First-principles data

1. bare Ni(111), ordered monolayer of the alkyne C12H5F17 (R-C≡CH → RCC* + ½ H2, R = 1H,1H,2H,2H-perfluorodecyl): rev-vdW-DF2 (remark: not checked against measurements; a small difference, which magnifies errors) grafting energy per additional molecule between grafting densities of 2.40 and 2.75 nm⁻² (negative = favourable) -3.0 eV, grafting energy per additional molecule between grafting densities of 2.75 and 3.21 nm⁻² (negative = favourable) -2.6 eV
2. amorphous SiO2 with 2.1 OSiMe3 and 2.1 OH per nm², etch step (*O)3Si(OSi(CH3)3) + HCl(g) → (*O)3SiCl + Si(CH3)3(OH)(g) (HCl replacing OSi(CH3)3), at the Si that starts bonded to O at 1.59, O at 1.61, O at 1.65 and O at 1.65 Å, whose 1.59 Å bond breaks, 1.45 nm² cell: rev-vdW-DF2//r2SCAN+rVV10 (remark: r2SCAN+rVV10 missed its lab check on barriers; a higher saddle may lie on the way; one patch of a glass that a learned potential made; one site of one small amorphous model; the saddle covers only a later part of the step) forward barrier from the adsorbed state 1.33 eV, saddle-point energy relative to the separated-reactant asymptote 0.95 eV
3. Si–N bond cleavage in water of the SiRN model cluster Si(SiH₃)₂(NH₂)–NHSiH₃ by HF, explicit solvation by 3 further H2O, 1 mol dm⁻³ etchant, by an associative mechanism: PBE0-D3(BJ)/SMD//B3LYP-D4 (remark: this method missed its lab check; the change with temperature is unreliable; probably overstates the barrier, as another protonated group would leave first; a lower path may exist; ωB97M-V's Si-N barriers are far below those from measured etch rates) log10 of the pseudo-first-order Eyring rate constant per bond in s⁻¹ at 80 °C and 1 mol/L etchant 3.6
4. gaseous Sc(vinyl)3, name: trivinylscandium: binary-encounter-Bethe (BEB) theory on G0W0 levels//ωB97X-D3(BJ) (remark: not checked against measurements) total EI cross section (10 eV) 0.293 Å², total EI cross section (12 eV) 1.83 Å², total EI cross section (15 eV) 4.36 Å², total EI cross section (20 eV) 8.75 Å², total EI cross section (30 eV) 14.8 Å², total EI cross section (50 eV) 19.4 Å²
5. reaction Ru(dmpd)2* → Ru(CH3C(CH2)CHC(CH2)CH2)(dmpd)* + H* on Ru(10-15) precovered with 11.8 H per nm², 1.69 nm² cell, dmpd: 2,4-dimethylpentadienyl: rev-vdW-DF2 carbon-hydrogen distance in the activated complex (bond being broken) 1.61 Å, magnitude of the TS imaginary frequency with the slab atoms held fixed 750 cm-1, total net Bader charge of the adsorbed species in the TS geometry -0.57 e, ZPE(TS) − ZPE(reactant state) -0.15 eV
6. CO on the Si-terminated RhSi(011) surface (MnP type, axes b < a < c) with a precoverage of 3.8 Cl per nm², in-plane cell area 1.58 nm²: rev-vdW-DF2 (remark: this method missed its lab check on clean surfaces) ΔE_ads (negative for stable adsorption) -1.44 eV, shift in adsorption energy vs. the clean surface (positive if weaker) -0.16 eV
7. hydroxylated wurtzite ZnO(0001) surface with 5.6 OH per nm² in bridge sites, N atom (in C2H7GaNO; bonded to 2 C and Ga, and to Zn of the surface) of the adsorbed product of the step O-Ga(NMe2)2* + H2O → O-Ga(NMe2)(OH)* + HNMe2 (earlier: Ga(NMe2)3 monomer binds at O-H and loses NMe2 as HNMe2), adsorbed at an areal density of 0.92/nm²: HSE06 ΔSCF on r2SCAN+rVV10 geometries (remark: not checked against measurements; the slab has an unscreened polarization field; the product may have lower forms) core-level N 1s binding-energy shift (relative to N bonded to 2 C and Ga in gaseous Ga(NMe2)3) -1.80 eV
8. SiO2 on Si0.5Ge0.5(001) strained to Si, Si dangling bond (backed by two Si and one Ge, a centre of the Pb family) near the interface, 0.9 Å into the Si0.5Ge0.5 from interface 1, total charge 0, reaction: Si-H + H2O → Si-OH + H2: r2SCAN+rVV10 (remark: one path at one site in one model; not checked against measurements) relative energy of the transition structure (zero: neutral passivated defect alone + gaseous H₂O) 1.15 eV, E_final − [E(isolated neutral passivated site) + E(H₂O, gas)] -0.69 eV
9. wet etching of the Si-O bond of Si(OH)₃-OAl(OH)₃⁻ by OH⁻ (cluster model of a silicate of Al), explicit solvation by 3 further H2O, 1 mol dm⁻³ etchant, by an associative mechanism: r2SCAN-D4/SMD//B3LYP-D4 (remark: this method missed its lab check; continuum solvation is poor at so high a charge; includes the metal's uptake of water; the metal may hold too few waters; forms with a further bridge, which can be much lower, were left out) G(INT2, adduct) − G(separated reactants) at 25 °C 50.4 kJ mol⁻¹, Gibbs free energy of TS3 (Si-O bond cleavage) relative to the separated reactants at 25 °C 60.9 kJ mol⁻¹
10. Ag adatom at a close-packed V(110) step: transition-state theory on r2SCAN+rVV10 with PBEsol's prefactor (remark: this method missed its lab check on barriers; the program warned about an electronic state) single-path rate of adatom descent at the step via the hopping mechanism at 25 °C 0.00038 s⁻¹, single-path rate of adatom descent at the step via the hopping mechanism at 100 °C 0.52 s⁻¹, single-path rate of adatom descent at the step via the hopping mechanism at 250 °C 2000 s⁻¹, single-path rate of adatom descent at the step via the hopping mechanism at 400 °C 190000 s⁻¹
11. barium fluoride (Fm-3m, no. 225), fluorite lattice, pulled along [110], free to deform laterally and in shear: r2SCAN (remark: past the first instability in r2SCAN) minimum phonon frequency over q-points commensurate with a small supercell at a tensile strain of 17.5% (excluding acoustic modes at Γ, imaginary given as negative) -1.41 THz, minimum phonon frequency over q-points commensurate with a small supercell at a tensile strain of 20% (excluding acoustic modes at Γ, imaginary given as negative) -2.20 THz
12. Cl-decorated O vacancy near the interface of amorphous HfO₂ on amorphous SiO₂, d_int = 5.5 Å (in a-HfO₂, from interface #1): HISS (remark: one site in one model; includes a wider rearrangement of the stack; its depth differs with its charge; not checked against measurements) detachment energy of chlorine as a free atom when the Fermi level lies at the conduction band edge of amorphous HfO₂ 4.10 eV
13. silicon-rich a-SiN:H ([H] = 13 at.%, cell composition Si₅₂N₅₆H₁₆), reaction Si-H + NH3 → Si-NH2 + H2 of one molecule with one Si-H bond, at one 1.48 Å bond picked as typical, with the attacked Si bonded to H at 1.48, N at 1.75, N at 1.77 and Si at 2.41 Å, and the leaving H to 1 Si: PBE0-D3(BJ) on r2SCAN+rVV10 geometries (remark: the same calculation in r2SCAN+rVV10 missed its lab check on reaction energies; the glass is a bond-switching model; other bonds change too) overall reaction energy from the separated molecule and glass to the reacted glass and gaseous by-product (negative if exothermic) -0.37 eV
14. intermediate of the gas-phase ligand swap RhCl₃ + Al(N(CH₃)₂)3 → Rh(N(CH₃)₂)Cl₂ + Al(N(CH₃)₂)2Cl, singlet state, old and new bonds both present: ωB97X-D3(BJ) aluminum–chlorine distance for the bond that the reaction forms 2.22 Å, MBO(Al–Cl) for the bond formed during the reaction 0.81
15. m-zirconium dioxide, Ni_Zr center, charge -1, spin 1/2, about C1 symmetry, nucleus: Ni with 6 O at 1.86 to 2.19 Å, part of the defect and with the most spin: DD-PBE0 on HSE06 geometries (remark: transition-metal guests' couplings missed their lab check; the orbital term is left out, and may be large) b(⁶¹Ni) (A∥ = a_iso + 2b) -67.2 MHz
16. lone Al ad-atom on W(211): RPBE (remark: the same calculation in r2SCAN+rVV10 missed its lab check on barriers) hopping barrier along the easiest diffusion direction 0.432 eV, activation energy for adatom hopping in the second easiest direction 1.574 eV, E_exch, barrier for swapping with a top-layer atom 2.147 eV